Calculated properties

Formula, Space group, System, Theory, Remark, Result
alpha-Al2O3, -, "zirconium at the aluminum position next to the hydrogen interstitial, charge-state-specific ground-state geometry", r²SCAN, the supercell may bias an open shell's anisotropy; not checked against measurements, "lowest principal value of the force dipole tensor at defect charge q = -1, Fermi level at the top of the valence band (positive when it dilates the crystal) 12.1 eV; second-largest principal value of the elastic dipole tensor Pij at q = -1 with the Fermi level at the valence band edge (positive sign for expansion) 32.2 eV; maximum principal elastic dipole, charge -1, EF − E_VBM = 0 (positive for expansion) 33.5 eV"
gaseous Zn(NHtBu), -, name: (tert-butylamido)zinc, binary-encounter-Bethe (BEB) theory on Hartree-Fock orbitals with an ωB97M-V threshold, this method missed its lab check, peak electron-impact TICS 16.0 Å²
"wz-AlN:Ca,Ti with 8.33% Ca and 8.33% Ti as percentages of all cation sites", -, "(0001) epitaxial film, biaxial strain of +1%, alloy modelled by one Al40Ca4Ti4N48 SQS, spatially uniform P reversal passing through hexagonal BN-like layers", HSE06 on r2SCAN+rVV10 geometries, not checked against measurements, ferroelectric switching energy barrier 295.3 meV per formula unit
Rh, Fm-3m, "in shear on (110) along [1-10], other stresses relaxed", RPBE, not checked against measurements; in r2SCAN an instability sets in before the peak, shear strain (engineering) at peak stress 22.5 %
B diffusion toward the bulk at the Cu(100) surface, -, "1.7 B nm⁻², initial state: lowest-energy site ≤ 2.15 Å deep, final state: lowest-energy site 2.15–4.3 Å deep", BEEF-vdW on rescaled rev-vdW-DF2 geometries, "not checked against measurements; a host atom moved far off its site; metastable, as a structure with a displaced host atom lies lower; a whole plane shifted sideways, so it may depend on the slab's size", "Ea (overall, without ZPE) 0.74 eV"
the reaction H2* + Cl* → HCl* + H* on Sc/Si-terminated ScSi(010) (axes c < a < b), -, -, harmonic transition-state theory on r2SCAN+rVV10//rev-vdW-DF2, "the same calculation in rev-vdW-DF2 missed its lab check on barriers; freeing the products takes more than this barrier; probably too high; no saddle, and the path may rise further; a reactant or product has no intact minimum", log10 of the forward rate constant in site⁻¹ s⁻¹ at 200 °C and unit coverages -7.6; log10 of the forward rate constant in site⁻¹ s⁻¹ at 300 °C and unit coverages -3.9; log10 of the forward rate constant in site⁻¹ s⁻¹ at 400 °C and unit coverages -1.3
WSi2, I4/mmm, "dissolved Rh, rich limits set by the pure elements or spontaneous vacancies, ignoring other compounds", optB86b-vdW on r2SCAN geometries, the same calculation in r2SCAN missed its lab check; may not be converged with the cell's size; this route is in doubt, "activation energy for W-vacancy-mediated diffusion at equilibrium under W-rich conditions, referenced to the most stable site 9.05 eV; equilibrium Ea for Si-vacancy-assisted diffusion from the ground-state site, W-rich 2.71 eV; equilibrium Ea for W-vacancy-assisted diffusion from the ground-state site, Si-rich 8.13 eV; activation energy for Si-vacancy-mediated diffusion at equilibrium under Si-rich conditions, referenced to the most stable site 4.55 eV"
amorphous In-Ga-Zn oxide (In:Ga:Zn = 1:4:1), -, "O atom (neighbours Ga at 1.84 Å (which has 4 O), Ga at 1.88 Å (5 O), Ga at 1.93 Å (5 O)), defect-free, quenched sample 8, 1 eV broadening, energy scale calibrated to ZnO's measured peak", LAK with a full core hole on r2SCAN geometries, not checked against measurements; a learned potential made the glass, "peak absorption cross section at the oxygen K edge (1st peak out of 2) 1.14 Mb; O K-edge XANES peak height (absolute cross section, 2nd of 2 peaks) 0.77 Mb"
one Sr atom on free-standing monolayer 1T-HfS2 with one S vacancy in the upper face, -, where it lands from above, r2SCAN+rVV10, this method missed its lab check, h above the central plane of the sheet 2.84 angstrom
As atom with a dangling bond and two back bonds to Ga near the boundary between Al2O3 and As-terminated (001) GaAs, -, "0.7 Å into the GaAs from interface 1, the upper As-terminated (001) face of GaAs against Al2O3, total charge 0, reaction: among the atoms of As-H + HF, a step that breaks As-H and F-H and forms As-As and H-H", RPBE, one path at one site in one model; a more direct path may be much lower; a doubtful saddle; no saddle lies above both ends; not checked against measurements, energy of the transition state relative to the final state 1.50 eV
amorphous CaMgSi2O6, -, "one H2O molecule, at one cell's bottleneck, in a ring of 3 Ca, 1 Mg, 2 Si and 6 O atoms, centred 1.14 Å from the nearest atom of the undisturbed glass, closest contact H to O 1.37 Å", PBE0-D3(BJ) on r2SCAN+rVV10 geometries, "not checked against measurements; a learned potential made the glass; bonds of the glass change; for the intact gas, which may also react with the glass; a lower path may be missing", "gas permeation barrier, taken as the maximum insertion energy along the easiest path through the glass with respect to the free gas 1.41 eV; migration energy Em (deepest site to the peak of the lowest-barrier path across the glass) 2.35 eV"
(100) AgCl surface, -, "reaction Ag* + TMEDA(g) → Ag(TMEDA)* (TMEDA = tetramethylethylenediamine) at a top Ag atom (originally bonded to 4 Cl), 1.81 nm² surface cell", r2SCAN+rVV10, "not checked against measurements; the whole slab distorted, so it may not be the real surface", ligand uptake energy (negative = exothermic) -1.38 eV
gaseous PO2(OH), -, name: hydroxodioxophosphorus, G0W0@ωB97X-D3(BJ)//ωB97X-D3(BJ), not checked against measurements, "binding energy of the occupied level numbered 9 from the HOMO, degenerate sets counted once 21.7 eV; binding energy of the occupied level numbered 10 from the HOMO, degenerate sets counted once 31.3 eV; binding energy of the occupied level numbered 11 from the HOMO, degenerate sets counted once 32.3 eV; binding energy of the occupied level numbered 12 from the HOMO, degenerate sets counted once 35.0 eV"
"individual H atom on a defect-free, free-standing trigonal prismatic (1H) WS2 monolayer", -, -, HSE06-D3(BJ) on r2SCAN+rVV10 geometries, "r2SCAN+rVV10 missed the one such barrier measured; bonds of the sheet break open; the atom probably desorbs more easily than it passes; partly strain, at r2SCAN+rVV10's lattice constant", permeation barrier across the sheet relative to the landing site 1.04 eV
m-ZrO2, -, "platinum at the zirconium position, net spin moment: 0 μB for charge -2, 1 μB for charge -3", r²SCAN, one charge is never the lowest (negative U); one charge would lose its carrier to a band; the host also self-traps holes; such energies were too low in their lab check, vertical emission energy for radiative hole capture at charge state -3 2.79 eV
(CH3)3CNH2 adsorbed on Ir(111) precovered with 6.8 Cl per nm², -, 1.03 nm² cell, rev-vdW-DF2, this method missed its lab check on clean surfaces, "ΔE_ads (negative for stable adsorption) -1.41 eV; E_ads − E_ads(clean surface), positive if weaker 0.16 eV"
"(Zn, Hf) co-doped layered hexagonal AlN with 16.7% Zn and 16.7% Hf on the cation sites, layers held flat", -, "epitaxially strained to the (0001) plane of the wurtzite phase at +1% biaxial strain, single Al32Zn8Hf8N48 SQS", r2SCAN+rVV10, -, average effective coordination number of N 3.6; mean bond length at N sites 1.901 angstrom
alpha-quartz SiO2, P3221, "sulfur at the oxygen position next to the hydrogen interstitial, spin magnetic moments of 0 and 1 μB in charge states +1 and 0, respectively, metastable in charge state 0", r2SCAN + one-dimensional multiphonon theory with HSE06 coupling, "one charge is never the lowest (negative U); one vibration describes it poorly; from an extrapolated curve; such values missed their lab check badly, and real capture can be far faster", "direct multiphonon electron capture cross-section at 300 K, charge state +1 2.6e-14 cm²"
amorphous InGaO_x (In/Ga = 1/2), -, "O atom (bonded to 3 Ga; 2.84 Å from the defect) at an O vacancy holding two H (charge 0; as two H on metals; the missing O was bonded to 3 Ga; nearest metals Ga at 1.9 Å, Ga at 2.3 Å, Ga at 2.4 Å, Ga at 2.9 Å and Ga at 3.0 Å)", r²SCAN, such values missed their lab check; a learned potential made the glass, oxygen-17 quadrupolar coupling C_Q 6.38 MHz; quadrupolar asymmetry parameter ηQ 0.26
"bare cubic TaN(100), distorted", -, "N atom (bonded to 2 C and Sn, and to Ta of the surface; one of 2 alike) of intact adsorbed Sn(NMe2)4, coverage 0.65 per nm²", PBEsol ΔSCF on r2SCAN+rVV10 geometries, "its lab check passed, but had no case like this; the thin slab distorts; the surface is metastable, as it has a lower form; the slab is probably too thin, so it may be 0.4 eV off; at best metastable, as a reacted form is lower", "N 1s binding energy (referenced to the Fermi level, calibrated to one measured line) 399.55 eV; N 1s chemical shift referenced to the substrate's own N 1s line 0.91 eV"
polar orthorhombic (Pca21) HfO2 with Tb on 18.8% of the cation sites and compensating vacancies on 4.69% of the O sites, -, "stress-free, one quasi-random Hf26Tb6O61 cell, single domain, axis 1 the long one and 3 along the polarization as counted from fluorite", r²SCAN, not checked against measurements; the polar phase is strongly distorted, piezoelectric modulus e33 -0.76 C/m²; piezoelectric modulus e31 -0.19 C/m²; piezoelectric modulus e32 -0.76 C/m²; piezoelectric modulus e15 0.20 C/m²; piezoelectric modulus e24 0.44 C/m²
an adlayer of AlF on Al-terminated NiAl(100), -, 1.0 nm² cell, rev-vdW-DF2, -, Φ at 1.0 adsorbates per nm² 5.08 eV; average QTAIM (Bader) charge per adsorbate at 1.0 nm⁻² -0.04 e; Φ at 4.0 adsorbates per nm² 4.48 eV; average QTAIM (Bader) charge per adsorbate at 4.0 nm⁻² 0.02 e; Φ at 8.0 adsorbates per nm² 4.55 eV; Φ at 10.0 adsorbates per nm² 4.11 eV
"unsupported w-GaN(10-10) film (P6_3mc, 6 cation layers)", -, "p(2×1), clean surfaces, 1 Al on Ga sites per 33 Å², dopants in the top cation layer", LDA on r2SCAN+rVV10 geometries, the same calculation in r2SCAN+rVV10 missed its lab check, Al segregation energy with respect to the middle of the slab (negative values favor segregation) -0.096 eV per Al
"amorphous multicomponent oxide with In, Ga and Zn cations in a mole ratio of 1:2:1", -, "O atom (bonded to 2 Ga and 1 Zn; to 1 In, 2 Ga and 1 Zn without the defect; 2.68 Å from the defect) at an O vacancy (charge +2; the missing O was bonded to 1 In and 2 Ga; nearest metals Ga at 2.1 Å, Ga at 2.3 Å, In at 3.2 Å, In at 3.4 Å and Ga at 3.5 Å)", LAK on r2SCAN geometries, such values missed their lab check; a learned potential made the glass; the structure isn't a minimum in HSE06; includes a lasting rearrangement of the glass, oxygen-17 quadrupolar coupling C_Q 5.24 MHz
an extra Zn atom in amorphous Ru50Ti50, -, "relaxed from the largest voids, mean over sites", PBEsol on r2SCAN geometries, the same calculation in r2SCAN missed its lab check; a learned potential made the glass; some hops don't start from their lowest state; single hops understate the barrier to diffusion, minimum migration energy for one hop 1.05 eV
RuAl(110) (clean surface), -, "surface Ru atom (bonded to 6 Al and 4 Ru, and to C of the adsorbate; 0.1 Å above the adsorbate-free surface's top heavy atom) beside intact adsorbed NiCp2, at a coverage of 1.00/nm²", r2SCAN on r2SCAN+rVV10 geometries, "partly dissociated, with a bond stretched by over 18%", "Bader atomic charge q(Ru) in the electronic ground state -1.42 e; Bader charge on core-ionised Ru, counting the hole's positive charge -1.32 e"
a-Ga2O3, -, "O atom (bonded to 3 Ga at 1.85 to 1.91 Å) (the higher in coupling of 2 such), quenched sample no. 6, free of defects", r²SCAN, such values missed their lab check; a learned potential made the glass, oxygen-17 quadrupolar coupling C_Q 6.61 MHz; quadrupolar asymmetry parameter ηQ 0.15
wurtzite AlN, -, "boron at the aluminum position next to germanium at the aluminum position, charge 0, spin 1/2, about C1 symmetry, nucleus: N with 1 B at 1.58 Å, 2 Al at 1.93 to 1.95 Å and 1 Ge at 2.08 Å, 2.08 Å from the atom with the most spin", HSE06, this charge is never the stable one, p contribution to the site's PAW-sphere spin magnetisation 0.140 electrons
additional ruthenium atom in the amorphous As2Se3 matrix, -, Fermi level in the centre of the gap, HSE06 on r2SCAN geometries, the same calculation in r2SCAN missed its lab check; a learned potential made the glass; the guest binds to a flaw of the glass in some cells, lowest-energy charge state 0.00 e
"Ru(OH)F4 + H2O → Ru(OH)2F3 + HF TS (protolysis, gas phase)", -, via the spin-doublet route, ωB97X-D3(BJ), spin-contaminated, bond-forming H···F distance 1.10 angstrom; Mayer bond order of the developing hydrogen–fluorine bond 0.57
ferroelectric o-phase (Pca21) Hf0.5Zr0.5O2 (001) layer between two grounded Ti-terminated TiN (111) contacts, -, "8 cation planes thick, ordered alloy, rock-salt TiN strained to fit the film, abrupt single-domain model, polarization counted from cubic fluorite, polarized from bottom to top, with one added H atom between cation planes 4 and 5 from the bottom, one per 79 Å², neutral cell, planes counted from the interface that the polarization points away from", r2SCAN+rVV10, not checked against measurements; the film became distorted at an interface, Fermi-level density of states of cation layer 1 0.24 per eV per cation; Fermi-level density of states of cation layer 2 0.018 per eV per cation; Fermi-level density of states of cation layer 3 0.0038 per eV per cation; Fermi-level density of states of cation layer 4 0.0034 per eV per cation; Fermi-level density of states of cation layer 5 0.012 per eV per cation; Fermi-level density of states of cation layer 6 0.069 per eV per cation
(100)-oriented δ-ZnCl2 surface, -, "reaction Zn(Me2amd)* + Cl* + H(Me2amd)(g) → Zn(Me2amd)2* + HCl(g) (Me2amd = N,N'-dimethylacetamidinate) at a top Zn atom (originally bonded to 4 Cl), 1.82 nm² surface cell", HSE06-D3(BJ)//r2SCAN+rVV10, not checked against measurements; a state may be metastable, ligand uptake energy (negative = exothermic) 0.89 eV